Computed values

Q: What does r²SCAN-D4//rev-vdW-DF2 give for the sublimation of MoSF4 (chain structure, space group Pca21, 24 formula units per primitive cell) (remark: the same calculation in rev-vdW-DF2 missed its lab check on differences between like compounds; the volume may be wrong, to judge by measurements)?
A: The electronic sublimation energy (no vibrational corrections) is 71.8 kJ mol⁻¹, the sublimation enthalpy at 298 K from the static energy with a −2RT correction is 66.8 kJ mol⁻¹ and the D4 term of the sublimation energy excluding zero-point and thermal effects is 24.2 kJ mol⁻¹.